Simulation summary

According to HSE06@PBE, AgInGe2O6 in R-3 has a calculated energy band gap of 2.8 eV. According to PET-OMat-S (machine-learned potential), a Bi substitutional on Sn in dolomite-type SrB2SnO6 (1/4 substitution) has a ΔE_sub of 2.4 eV.